In the lab, MgO (Fm-3m) shows a formation enthalpy of -601.6 kJ/mol. With r2SCAN meta-GGA, we obtain for MgO (R-3m) (remark: doubtful: it includes the strain energy of another functional's geometry) a formation energy of -3.0 eV per atom.

With DFT (PBE), we obtain for Pb2ZrTiO6 (Pmm2) (remark: doubtful: it includes the strain energy of another functional's geometry) a formation energy of -2.3 eV per atom.

Calculations on VSnPtSe6 (P3m1) with r2SCAN meta-GGA (remark: doubtful: it includes the strain energy of another functional's geometry) yield a formation energy of -0.5 eV per atom.

With SevenNet-0+D3(BJ) (machine-learned potential), we obtain for tetragonal Ca₂PbSnF₈ (calcium lead tin fluoride) (P4mm, tetragonal) a formation energy of -3.0 eV per atom.

Experiment gives SiC (3C, F-43m) a formation enthalpy of -62.7 kJ/mol (298 K). With DFT (PBEsol), we obtain for 51R-SiC (R3m, rhombohedral) a formation energy of -0.3 eV per atom.

With DFT (PBEsol), we obtain for Cu2AsCl (P3m1) a formation energy of -0.1 eV per atom.

With PET-OMAD-S (machine-learned potential), we obtain for trigonal ordered Ga₀.₅Al₀.₅N (P3m1, trigonal) a formation energy of -1.0 eV per atom.

With DFT (PBEsol), we obtain for tetragonal Zn₂TiSiO₆ (P4/mmm, tetragonal) (remark: doubtful: it includes the strain energy of another functional's geometry) a formation energy of -1.9 eV per atom.

With DFT (PBE), we obtain for hexagonal MoSTe (P6₃mc, hexagonal) (remark: doubtful: it includes the strain energy of another functional's geometry) a formation energy of -0.5 eV per atom.

With SevenNet-l3i5 (machine-learned potential), we obtain for TaMo2ReS8 (P3m1) (remark: doubtful: it includes the strain energy of another functional's geometry) a formation energy of -0.7 eV per atom.

With PBE+rVV10L, we obtain for Bi5Sb3 (R3m) a formation energy of 0.0 eV per atom.

With PET-OMat-S+D3(BJ) (machine-learned potential), we obtain for MgCdCl4 (P2/m) a formation energy of -1.7 eV per atom.

With MACE-MPA-0 (machine-learned potential), we obtain for K2TeCl6 (P21/c) a formation energy of -1.4 eV per atom.

Calculations on monoclinic Cd₆HgSeTe₆ (Cm, monoclinic) with WC (remark: doubtful: it includes the strain energy of another functional's geometry) yield a formation energy of -0.4 eV per atom.

Calculations on monoclinic Cs₂Fe₂Cl₃I₃ (Cm, monoclinic) with LAK (remark: doubtful: it includes the strain energy of another functional's geometry) yield a formation energy of -1.4 eV per atom.

With DFT-LDA, we obtain for monoclinic Ni₂InSb (nickel indium antimonide) (P2₁, monoclinic) (remark: doubtful: it includes the strain energy of another functional's geometry) a formation energy of 0.0 eV per atom.